Formula, System, Method, Remark, Binding energy (positive if bound) relative to interstitial H 5.2 Å into the amorphous Al2O3 (Fermi level at the VBM of amorphous InGaZnO4) [eV], Binding energy (positive if bound) relative to interstitial H 5.2 Å into the amorphous Al2O3 (Fermi level at mid-gap of amorphous InGaZnO4) [eV], Binding energy (positive if bound) relative to interstitial H 5.2 Å into the amorphous Al2O3 (Fermi level at the CBM of amorphous InGaZnO4) [eV]
Ti_Al with added H near the a-Al2O3/a-InGaZnO4 interface, 1.3 Å into the amorphous Al2O3 from interface 1, HSE06, one site in one model; the passivant doesn't stay bonded at the defect; its depth differs with its charge; not checked against measurements, 0.12, 0.12, 0.12